TaVO5 (space group P21/m) / AM05 / directional harmonic mean hole mass ⟨1/mh*⟩⁻¹ 2.497 m_0
Ga2AlBN4 (space group R3m) / LDA / directional harmonic mean hole mass ⟨1/mh*⟩⁻¹ 0.560 m_0
SrPbTi2O6 (space group I4mm) / PBEsol / directional harmonic mean hole mass ⟨1/mh*⟩⁻¹ 0.948 m_0
AlB3N4 (space group Imm2), at 2 GPa / r2SCAN (remark: doubtful) / directional harmonic mean hole mass ⟨1/mh*⟩⁻¹ 1.143 m_0
La2PbHfO6 (space group R-3) / PBEsol / directional harmonic mean hole mass ⟨1/mh*⟩⁻¹ 0.900 m_0 / GH 45.57 GPa / E_Hill 118.3 GPa / single-crystal elastic constant C11 211.2 GPa / single-crystal elastic constant C12 111.3 GPa
Na3OCl (space group Pm-3m), -2% biaxial strain in the (111) plane / PBEsol+D3(BJ) / directional harmonic mean hole mass ⟨1/mh*⟩⁻¹ 1.563 m_0 / ΔE vs. the undeformed cell 3.365 meV per atom / half-trace of the in-plane stress tensor (compression negative) -1.554 GPa
cubic perovskite yttrium monoaluminate / PBE / directional harmonic mean hole mass ⟨1/mh*⟩⁻¹ 0.743 m_0
La3LuO6 (space group Pm), +1.8% shear strain between [001] and [010] / PBE / directional harmonic mean hole mass ⟨1/mh*⟩⁻¹ 2.165 m_0 / ΔE vs. the undeformed cell 0.709 meV per atom / shear stress σs 0.798 GPa